Simulation summary

r2SCAN+U and PBEsol+U run on Co2Te3O8 (space group C2/c) finished: largest ωLO among the polar modes = 749 cm⁻¹
r2SCAN run on La3O6Y (space group R-3, no. 148) finished: thermal expansion coefficient along the a axis at room temperature = 7.8 ppm/K, αb (300 K) = 7.8 ppm/K, lattice thermal expansion coefficient (1/c)(dc/dT) at room temperature = 6.4 ppm/K
r2SCAN + spin-orbit coupling run on SrNbO2N (space group Ima2), holes (remark: The undoped crystal's own electrons and holes change the coefficient by 10 μV/K or more up to 10¹⁹ per cm³ at 900 K, and the second set's often at heavier doping and lower temperature too. Those values hang on the gap, and on giving electrons and holes the same relaxation time. r2SCAN usually makes a gap too narrow. HSE06 gives these bands a gap of 1.37 eV) finished: Seebeck coefficient S at T = 900 K and doping concentration 1e+18 cm⁻³ = 198 uV/K, Seebeck coefficient S at T = 900 K and doping concentration 1e+19 cm⁻³ = 479 uV/K, Seebeck coefficient S at T = 900 K and doping concentration 1e+20 cm⁻³ = 297 uV/K, Seebeck coefficient S at T = 900 K and doping concentration 1e+21 cm⁻³ = 111 uV/K
r2SCAN run on Sm4O4Se3 (space group Amm2), at 600 K finished: phonon frequency below which 50% of the heat is carried = 55 cm⁻¹, phonon frequency below which 90% of the heat is carried = 334 cm⁻¹